Calculations on KLi$_2$F$_3$ (Immm) ((010) biaxial strain, ε = +0.8%) with GGA-PBEsol yield a strain energy E$_s$ of 0.368 meV atom⁻¹ and an average in-plane stress (tensile positive) of 0.630 GPa.
With TPSS, we obtain for Hf$_2$WPd (P4/mmm) (+4.5% strain along the [110] axis, no transverse cell relaxation) a theoretical energy gap of 0.0 eV.
With r²SCAN, we obtain for ordered BaZn$_{0.5}$Cd$_{0.5}$ (P4/mmm) (with the lattice vectors of Ba$_2$ZnIn) a mean nearest-neighbour distance of 3.631 Å and an average nearest-neighbor distance at the 8-coordinate Cd site of 3.631 Å.
With GGA-PBEsol, we obtain for Al$_3$PAs$_2$ (P6$_3$mc) (-3% axial strain in the [1$\bar{1}$00] direction) a lowest q = 0 optical phonon frequency ν$_{opt}$ (minus sign if imaginary) of 42.92 cm^-1, a lattice thermal conductivity at 300 K, averaged over x, y and z of 36.33 W m⁻¹ K⁻¹, a basal-plane (⊥ c) lattice thermal conductivity at T = 300 K of 40.57 W m⁻¹ K⁻¹, a c-axis lattice thermal conductivity at 300 K of 27.84 W m⁻¹ K⁻¹ and a Tr(κ$_L$)/3 at 300 K with zero isotopic mass variance of 36.33 W m⁻¹ K⁻¹.
With HSE, we obtain for RbAlTe2 (I4/mcm) a theoretical smallest direct gap of 2.732 eV.
Calculations on Mo$_2$Si$_3$C$_5$ (R3m) ((0001) biaxial strain, ε = +1%) with GGA-PBEsol yield a lowest q = 0 optical phonon frequency ν$_{opt}$ (minus sign if imaginary) of 72.13 cm^-1.
Calculations on ordered Mg$_{0.5}$Zn$_{0.5}$Se (R3m) ((0001) biaxial strain, ε = +3%) with HSE yield a theoretical smallest direct gap of 2.380 eV.
With GGA-PBEsol, we obtain for Y2C3N6 (C2/m) a one-third of the trace of the high-frequency dielectric tensor of 4.645 and a long-wavelength refractive index n$_∞$ averaged over polarisation directions of 2.155.